Computed values

With rev-vdW-DF2//r²SCAN+rVV10, we obtain for the reaction 1/2 S2(g) → S(surface) on S-covered Ge(100) at 0.8 S atoms/nm², starting from the clean p(2×2) buckled-dimer surface (A = 1.28 nm² per surface cell) (remark: r2SCAN+rVV10 missed its lab check on metals) a mean reaction energy (from zero up to this coverage) of -1.41 eV.